First-principles data

HSE06-D3(BJ) on r2SCAN+rVV10 geometries gives one B atom on free-standing monolayer h-BN with a four-atom hole (one B and its three neighbours) (remark: r2SCAN+rVV10 missed the one such barrier measured; bonds of the sheet break open; changing places with one of the sheet's atoms may be far easier; partly strain, at r2SCAN+rVV10's lattice constant) a ΔE from the free atom to the saddle point for through-sheet diffusion of -3.82 eV and a penetration TS energy referenced to an adatom on the defect-free sheet of -3.23 eV.
rev-vdW-DF2 on r2SCAN+rVV10 geometries gives one Se atom on free-standing graphene with a divacancy (remark: r2SCAN+rVV10 missed the one such barrier measured; bonds of the sheet break open; partly strain, at r2SCAN+rVV10's lattice constant) a ΔE from the free atom to the saddle point for through-sheet diffusion of -4.25 eV.
rev-vdW-DF2 on r2SCAN+rVV10 geometries predicts that one Se atom on free-standing monolayer 1H-WS2 with two S vacancies, one in each face and as close as they can be (remark: r2SCAN+rVV10 missed the one such barrier measured; bonds of the sheet break open; partly strain, at r2SCAN+rVV10's lattice constant) has a ΔE from the free atom to the saddle point for through-sheet diffusion of -0.57 eV and a penetration TS energy referenced to an adatom on the defect-free sheet of 0.93 eV.
RPBE-D3(0) on r2SCAN+rVV10 geometries predicts that a lone Cl atom on free-standing monolayer h-BN with one B vacancy whose 3 bordering atoms are exchanged for O (remark: r2SCAN+rVV10 missed the one such barrier measured; bonds of the sheet break open; partly strain, at r2SCAN+rVV10's lattice constant) has a ΔE from the free atom to the saddle point for through-sheet diffusion of 2.78 eV, an energy of the penetration transition state referenced to ½ Cl2 of 4.08 eV and a penetration TS energy referenced to an adatom on the defect-free sheet of 3.39 eV.
HSE06+rVV10 on r2SCAN+rVV10 geometries predicts that one Zr atom on a free-standing trigonal-prismatic (1H) WS2 monolayer with two adjacent S top-bottom pairs missing (remark: the same calculation in r2SCAN+rVV10 missed its lab check) has an energy at the top of the pass-through barrier, relative to the atom far from the sheet of -3.48 eV and an energy of the penetration transition state referenced to the adatom on the pristine sheet of -1.14 eV.
HSE06-D3(BJ) on r2SCAN+rVV10 geometries gives a single Si atom interacting with a perfect free-standing monolayer of 1H-WSe2 (remark: r2SCAN+rVV10 missed the one such barrier measured; bonds of the sheet break open; new bonds form within the sheet; partly strain, at r2SCAN+rVV10's lattice constant) a ΔE from the free atom to the saddle point for through-sheet diffusion of -0.20 eV.
r2SCAN+rVV10 gives Pb/1T-PtS2 monolayer with one upper-face S monovacancy (one Pb atom, no substrate) (remark: this method missed its lab check; may not be converged) an energy at the top of the pass-through barrier, relative to the atom far from the sheet of -0.80 eV, a ΔETS for passing through the sheet (ref. bulk Pb) of 2.30 eV and an energy of the penetration transition state referenced to the adatom on the pristine sheet of 0.82 eV.
r2SCAN+rVV10 gives one Ga atom on a free-standing InSe monolayer missing one Se atom from its upper face (remark: this method missed its lab check) an energy at the top of the pass-through barrier, relative to the atom far from the sheet of -0.32 eV, a ΔETS for passing through the sheet (ref. bulk Ga) of 2.71 eV and an energy of the penetration transition state referenced to the adatom on the pristine sheet of 0.71 eV.